Calculated properties

[vdW-DF-cx] LaYMg5Cd (P4/mmm, #123) (remark: doubtful: it includes the strain energy of another functional's geometry): energy relative to the composition-weighted average of LaYCd6 and LaYMg6 in their P4/mmm forms = 11.82 meV atom⁻¹